Computed values

Q: What does r2SCAN+rVV10 give for InSe(0001) (R3m) on BAs(111)B (F-43m)?
A: The dipole-induced potential shift at the interface is -0.21 eV.

Task: estimate the r2SCAN+rVV10 result for TaN(11-20) (P-62m) on BaTiO3(100) (Amm2).
Answer: dipole-induced potential shift at the interface 0.51 eV

Task: estimate the r2SCAN+rVV10 result for I4/mmm NbGa3(001) on F-43m InP(100).
Answer: dipole-induced potential shift at the interface -0.66 eV

Task: estimate the r2SCAN+rVV10 result for MnIr(101) (P4/mmm) on NbBO4(110) (I41/amd).
Answer: dipole-induced potential shift at the interface -1.59 eV

Task: estimate the r2SCAN+rVV10 result for MgAl2S4 on MoSe2.
Answer: interface dipole (ID) -0.093 eV

Q: What does r2SCAN+rVV10 give for YSi2(001) (I41/amd) on Cu3VSe4(100) (P-43m)?
A: The dipole-induced potential shift at the interface is -0.50 eV.

Task: estimate the r2SCAN+rVV10 result for TeO2(110) (P41212) on ZrSe2(0001) (P-3m1).
Answer: dipole-induced potential shift at the interface -0.03 eV

Task: estimate the r2SCAN+rVV10 result for Sb2TeSe2(0001) (R3m) on Ba2SnO4(001) (I4/mmm).
Answer: dipole-induced potential shift at the interface 0.58 eV

Task: estimate the r2SCAN+rVV10 result for Rh(111) (Fm-3m) on SiO2(100) (I-42d).
Answer: dipole-induced potential shift at the interface -0.57 eV

Q: What does r2SCAN+rVV10 give for LaSb5O12(10-14) (R-3m) on NbFeSb(110) (F-43m)?
A: The dipole-induced potential shift at the interface is 1.17 eV.

Task: estimate the r2SCAN+rVV10 result for Ba3SiO5(110) (I4/mcm) on CaNb2O6(100) (Pbcn).
Answer: dipole-induced potential shift at the interface 0.25 eV

Q: What does r2SCAN+rVV10 give for CuGaS2(101) (I-42d) on ZnGeP2(101) (I-42d), fit 2?
A: The dipole-induced energy shift at the interface is 0.17 eV.

Task: estimate the r2SCAN+rVV10 result for ScPt3(111) (Pm-3m) on SiO2(10-10) (P3221).
Answer: dipole-induced potential shift at the interface -0.17 eV

Q: What does r2SCAN+rVV10 give for PbSe(110) (Fm-3m) on LaYO3(001) (Pnma)?
A: The dipole-induced potential shift at the interface is 0.42 eV.

Q: What does r2SCAN+rVV10 give for BaTiO3(010) (Amm2) on AlGa3N4(010) (Cm) [wurtzite (11-20)]?
A: The dipole-induced potential shift at the interface is -1.54 eV.

Q: What does r2SCAN+rVV10 give for I41md NbP(001) on P63/mmc BaNiO3(11-20)?
A: The dipole-induced potential shift at the interface is 0.28 eV.

Task: estimate the r2SCAN+rVV10 result for BiFeO3(11-20) (R3c) on AlInP2(112) (P-4m2) [zincblende (110)].
Answer: dipole-induced potential shift at the interface -0.97 eV

Task: estimate the r2SCAN+rVV10 result for Ge(110) (Fd-3m) on MgAs4(100) (P41212).
Answer: dipole-induced potential shift at the interface 0.24 eV

Task: estimate the r2SCAN+rVV10 result for Li2CeN2(0001) (P-3m1) on CrGeTe3(0001) (R-3).
Answer: dipole-induced potential shift at the interface -2.25 eV

Q: What does r2SCAN+rVV10 give for monolayer BiClTe stacked on monolayer GaSe?
A: The interface dipole (ID) is 0.019 eV.

Task: estimate the r2SCAN+rVV10 result for Cmcm HfGe2(001) on I-42d SiO2(100).
Answer: dipole-induced potential shift at the interface -1.03 eV

Task: estimate the r2SCAN+rVV10 result for Ni(110) (Fm-3m) on Sc4C3(110) (I-43d).
Answer: dipole-induced potential shift at the interface 1.37 eV

Q: What does r2SCAN+rVV10 give for GaS(0001) (P63/mmc) on InN(0001)A (P63mc)?
A: The dipole-induced potential shift at the interface is -0.28 eV.

Task: estimate the r2SCAN+rVV10 result for SiB3(010) (Imma) on Ba2CaWO6(112) (I4/m).
Answer: dipole-induced potential shift at the interface 0.70 eV